Computed values

## Nb2 S8 Ti1 V1 (Cm, no. 8), +3% (001) biaxial strain
PBEsol results
longest center-to-vertex distance in the Ti coordination polyhedron: 2.498 Å
out-of-plane strain ε⊥ for the (001) orientation: -1.424 %